First-principles data

With SevenNet-l3i5 (machine-learned potential), we obtain for an isolated sheet of ordered HfVS₂Te₀.₅Se₁.₅ a mixing energy relative to isostructural HfVS₂Te₂ and HfVS₂Se₂ sheets of -5.322 meV per atom.